Calculated properties

A F–Ti defect pair (F_O–Ti_Mg) in magnesium oxide in Fm-3m, #225 (charge 0, spin 3/2, about Cs symmetry, nucleus: O with 5 Mg at 2.05 to 2.11 Å and 1 Ti at 2.23 Å, 2.23 Å from the atom with the most spin) was studied in r2SCAN on HSE06 geometries, where its ¹⁷O quadrupole coupling constant equals -0.28 MHz and its local spin population from Voronoi analysis equals 0.043 electrons.
Bi substituting for Ag at the (111) coherent twin boundary in silver in Fm-3m, #225 was studied in RPBE on rescaled r2SCAN geometries (VASP) (remark: not checked against measurements), where its E_seg at the site nearest the fault plane, negative for binding equals -0.018 eV.
SiHCl3 on Si-terminated CoSi2(111) with a preadsorbed PF3 density of 1.8 × 10¹⁴ cm⁻² (1.12 nm² of surface per periodic cell) was studied in rev-vdW-DF2, where its Cl–Si bond distance in the adsorbate equals 2.05 Å and its Si–H bond distance in the adsorbate equals 1.48 Å.
Within r2SCAN on HSE06 geometries, a W–O defect pair (W_Hf–O_i) in ordered Hf0.5Zr0.5O2 in Pc, #7 (polar orthorhombic phase, Hf and Zr in alternate (001) planes, charge -2, spin 1, about C1 symmetry, nucleus: Zr with 8 O at 2.06 to 2.87 Å, 3.51 Å from the atom with the most spin) (remark: not checked against measurements) is found to have an e²qQ/h (⁹¹Zr) of -17.1 MHz.
A Si atom (bonded to 3 O at 1.60 to 1.62 Å and 1 Si at 2.37 Å; 1.3 Å from the defect's centre; 4.1 Å into the amorphous SiO2 from the interface) at an O vacancy (charge 0; 3.1 Å into the amorphous SiO2 from the interface) in a stack of amorphous Al2O3 on an amorphous SiO2 substrate was studied in r2SCAN ΔSCF on HSE06 geometries (remark: atoms' shifts narrowly missed their lab check; one small model of the interface; the frozen core made Si's shifts 12% too large in test molecules), where its Si 2p BE shift (reference: mean peak position inside the amorphous SiO2, defect absent) equals -0.72 eV.
Within rev-vdW-DF2, the CH3CH* + O* → CH3C* + OH* step on the (100) surface of Rh is found to have a breaking C-H bond distance at the TS of 1.30 Å, a forming H-O bond distance at the TS of 1.33 Å, an absolute value of the transition-state imaginary frequency, frozen slab of 1296 cm-1, a net Bader charge of the adsorbate at the transition state of -0.71 e and a zero-point energy contribution to the forward activation barrier of -0.06 eV.
initially bare TiN(100), after adsorbing 11.2 S per nm² (0.71 nm² cell) was studied in r2SCAN+rVV10 (remark: a rebuilt layer, which a real surface needn't reach; from a provisional projection), where its mean ICOHP for S-Ti pairs where the added S binds to 3 Ti equals -3.07 eV and its mean S-Ti bond order (ICOBI) for added S bonded to 3 Ti equals 0.62.
A C atom (bonded to 3 H and C; 2.4 Å above the adsorbate-free surface's top heavy atom) of intact adsorbed acetylacetone (enol) on hydroxylated α-Al2O3(0001) surface with 5.1 terminal and 5.1 bridging OH groups per nm² (adsorbed at a surface density of 0.73 × 10¹⁴ per cm²) was studied in r2SCAN ΔSCF on r2SCAN+rVV10 geometries (remark: a bond of the surface opens), where its C 1s binding energy (referenced to the vacuum level of the adsorbate-free surface, calibrated to one measured line) equals 291.92 eV.
An O atom (bonded to 3 Ga; 3.56 Å from the defect) at an O vacancy with one H 2.7 Å away (charge -1; as H on metal; the missing O was bonded to 1 In, 1 Ga and 1 Zn; the metals nearest to the vacant site are In at 1.3 Å, Ga at 1.6 Å, Zn at 2.7 Å, In at 3.1 Å and Ga at 3.4 Å) in amorphous InGaZnO4 (cooled at 270 K/ps) was studied in HSE06 on r2SCAN geometries (remark: such values missed their lab check; a learned potential made the glass; metals trap two of the electrons, and in HSE06 such forms are almost never as stable as charge +1), where its electric quadrupole coupling constant C_Q of the O-17 nucleus equals 6.39 MHz.
The etch step (*O)2SiF2 + Cl2(g) → (*O)SiClF2 + *OCl (Cl2 breaking the Si-O back bond; once the site has reacted with 1 HF) on F/α-cristobalite SiO2(101) at a coverage of 4.9 nm⁻² (computational cell spanning 1.63 nm² in the surface plane) was studied in rev-vdW-DF2//r2SCAN+rVV10 (remark: r2SCAN+rVV10 missed its lab check on barriers; a higher saddle may lie on the way; a lower path may exist), where its activation energy Ea with respect to the adsorbed reactant state equals 2.43 eV, its ΔE‡ measured from the separated reactants equals 2.20 eV, its Ea (reverse) equals 1.20 eV and its overall reaction barrier, taken as the greatest climb from any state to one after it equals 2.43 eV.
Within r2SCAN, interstitial O in ZrN in Fm-3m (under 1 bar of O2, if no compound forms) (remark: not checked against measurements; beyond the dilute limit, so only a formal value) is found to have a log₁₀ ceq (dissolved O atoms per host atom, T = 100 °C) of 5.5, a log₁₀ ceq (dissolved O atoms per host atom, T = 400 °C) of 0.8 and a log₁₀ ceq (dissolved O atoms per host atom, T = 800 °C) of -1.4.
Within r2SCAN+rVV10, the reaction O-Hf(NMe2)3* + OH → O-Hf(NMe2)2(OH)* + NMe2 (ligand's substitution by a radical; following O-H* + Hf(NMe2)4 → O-Hf(NMe2)3* + HNMe2; the grafted Hf is bonded to two O of the surface) on hydroxylated monoclinic HfO2(-111), with 2.3 terminal OH and 2.3 bridging OH per nm² (1.31 nm² cell) is found to have a Hf–O distance for the bond formed in the reaction, in the product of 2.09 Å.